MACE-MPA-0 (machine-learned potential) gives La2Cu2ZnCd in P-3m1 a shear modulus (VRH average) of 16.28 GPa, a polycrystalline Young's modulus (Hill) of 44.10 GPa, an elastic stiffness constant C11 of 85.49 GPa, an elastic stiffness constant C12 of 54.58 GPa, an elastic stiffness constant C13 of 37.59 GPa and an elastic stiffness constant C33 of 51.94 GPa.

PET-OMat-S (machine-learned potential) gives Cu2InAlSe4 in Ama2 a shear modulus (VRH average) of 22.51 GPa, a polycrystalline Young's modulus (Hill) of 59.55 GPa, a highest Gamma-point phonon wavenumber of the calculated cell of 375.2 cm⁻¹, a relative energy E_rel (reference: I-42m ordering) of 29.95 meV atom⁻¹, a polycrystalline Poisson's ratio ν (Hill average) of 0.323 and a longitudinal wave velocity of the polycrystalline aggregate of 4.101 km s⁻¹.

PET-OMat-S (machine-learned potential) gives CoHfF6 in #148 a shear modulus (VRH average) of 30.00 GPa, a polycrystalline Young's modulus (Hill) of 69.62 GPa, an elastic stiffness constant C11 of 69.14 GPa, an elastic stiffness constant C12 of -1.23 GPa, an elastic stiffness constant C13 of 27.63 GPa and an elastic stiffness constant C33 of 70.37 GPa.

PET-OMat-S+D3(BJ) (machine-learned potential) predicts that Sr3PbS4 in #123 has a shear modulus (VRH average) of 32.55 GPa, a polycrystalline Young's modulus (Hill) of 81.00 GPa, an elastic stiffness constant C11 of 93.81 GPa, an elastic stiffness constant C12 of 47.94 GPa, an elastic stiffness constant C13 of 16.15 GPa and an elastic stiffness constant C33 of 126.8 GPa.

PET-OMAD-S (machine-learned potential) gives ordered Sn0.5Ge0.5Pb2 in #8 a shear modulus (VRH average) of 11.85 GPa, a polycrystalline Young's modulus (Hill) of 31.81 GPa, a polycrystalline Poisson's ratio ν (Hill average) of 0.343, a longitudinal wave velocity of the polycrystalline aggregate of 2.542 km s⁻¹, a transverse sound velocity vt of the polycrystalline aggregate of 1.244 km s⁻¹ and an elastic-constant Debye temperature TD of 125.0 K.

DFT-r2SCAN predicts that TiFeNiAl in F-43m (remark: doubtful) has a shear modulus (VRH average) of 100.5 GPa, a polycrystalline Young's modulus (Hill) of 252.3 GPa, an elastic stiffness constant C11 of 272.9 GPa, an elastic stiffness constant C12 of 120.3 GPa, an elastic stiffness constant C44 of 121.0 GPa and a max. atomic spin moment ms of 1.176 μB.

PET-MAD-S 1.6 (machine-learned potential) predicts that RaPtCl6 in #166 has a shear modulus (VRH average) of 13.08 GPa, a polycrystalline Young's modulus (Hill) of 32.92 GPa, an elastic stiffness constant C11 of 27.89 GPa, an elastic stiffness constant C12 of 11.27 GPa, an elastic stiffness constant C13 of 19.56 GPa and an elastic stiffness constant C33 of 76.03 GPa.

PET-OMat-S (machine-learned potential) gives D0a MoNi3 a shear modulus (VRH average) of 93.52 GPa, a polycrystalline Young's modulus (Hill) of 246.6 GPa, a polycrystalline Poisson's ratio ν (Hill average) of 0.318, a longitudinal wave velocity of the polycrystalline aggregate of 6.055 km s⁻¹, a transverse sound velocity vt of the polycrystalline aggregate of 3.126 km s⁻¹ and an elastic-constant Debye temperature TD of 457.7 K.